We ran rev-vdW-DF2 on the reaction Ir(C2H4)2(acac)* → Ir(C2H4)2* + acac* on Ir(111) precovered with 23.0 B per nm² (1.61 nm² cell, acac: acetylacetonate) (remark: the layer has a lower arrangement that the search missed; the barrier may be too high, as the path starts above the reactants' lowest state; the search may have missed a lower arrangement of the layer; the saddle is mainly another motion than the bond's breaking) and found that its stretched Ir-O bond length in the TS geometry (bond breaking) is 2.45 Å, its magnitude of the imaginary vibrational wavenumber at the saddle point, slab kept rigid is 34 cm-1, its transition-state net Bader charge of the adsorbate is -0.12 e and its ZPE correction to the forward barrier is -0.04 eV.